According to rev-vdW-DF2, Si-terminated ZrSi2(021) with one Si atom in the surface plane replaced by B (axes c < a < b) has a distance from B to the nearest Zr of 2.44 Å.